Calculated properties

## reaction AlH(Me-amd)* → Al(Me-amd)* + H* on Al-terminated NiAl(100), Me-amd: N,N'-dimethylacetamidinate
optB88-vdW//rev-vdW-DF2 results
remark: the same calculation in rev-vdW-DF2 missed its lab check
activation barrier from the adsorbed reactant: 0.85 eV

## dissociation of adsorbed Si2H6 into 2 adsorbed SiH3 on the Si-terminated CoSi2(111) surface precovered with 9.9 Cl per nm², 1.12 nm² of surface per periodic cell
r2SCAN+rVV10//rev-vdW-DF2 results
remark: the same calculation in rev-vdW-DF2 missed its lab check on clean surfaces' barriers; the surface itself rearranges; the layer has a lower arrangement that the search missed; the layer rearranges into a higher form than its reference, and a lower one may exist; may include a further rebuilding of the surface; no saddle, and the path may rise further
energy of the proposed path's top above the adsorbed reactant: 4.45 eV